{"formula": "gas-phase protonolysis TS for In(CH3)(NH2)2 + NH3 → In(NH2)3 + CH4", "case": "singlet reaction channel", "xc": "ωB97X-D3(BJ)", "imaginary frequency ν‡ (absolute value) [cm⁻¹]": 1609, "sum of Hirshfeld atomic charges Σq over the fragment from reactant 1 [e]": 0.01}
{"formula": "the transition state of the gas-phase reaction Hf(CH3O)(MeCp)2(CH3) + SiH3NHSiH3 → Hf(N(SiH3)2)(CH3O)(MeCp)2 + CH4", "case": "singlet path; second reactant: a molecular model of an imide bridge; surface modeled: silicon nitride", "xc": "ωB97X-D3(BJ)", "imaginary frequency ν‡ (absolute value) [cm⁻¹]": 1067, "Mayer bond order (MBO) of the additional Hf–H bond linking the reactants": 0.18, "sum of Hirshfeld atomic charges Σq over the fragment from reactant 1 [e]": 0.13}
{"formula": "TS of the protolysis SnCl4(g) + (CH3)3CNH2(g) → Sn((CH3)3CNH)Cl3(g) + HCl(g)", "case": "singlet reaction channel", "xc": "ωB97X-D3(BJ)", "imaginary frequency ν‡ (absolute value) [cm⁻¹]": 448, "sum of Hirshfeld atomic charges Σq over the fragment from reactant 1 [e]": -0.19}
{"formula": "the transition state of the gas-phase oxidative addition Ru(CH2CHCH2)2 + CH3OH → RuH(CH2CHCH2)2(CH3O)", "case": "singlet path", "xc": "ωB97X-D3(BJ)", "imaginary frequency ν‡ (absolute value) [cm⁻¹]": 917, "sum of Hirshfeld atomic charges Σq over the fragment from reactant 1 [e]": 0.22}